Ti₂MnIr₂AuGa₂ (space group Pmm2)
functional: r2SCAN meta-GGA
⟨q_Bader⟩(Ti): 1.45 e
⟨q_Bader⟩(Mn): 0.29 e
⟨q_Bader⟩(Ir): -1.39 e
⟨q_Bader⟩(Au): -0.81 e
⟨q_Bader⟩(Ga): 0.21 e

Sr₂FePdO₆ (space group R-3)
functional: r²SCAN+U
⟨q_Bader⟩(Sr): 1.63 e
⟨q_Bader⟩(Fe): 1.94 e
⟨q_Bader⟩(Pd): 1.56 e
⟨q_Bader⟩(O): -1.13 e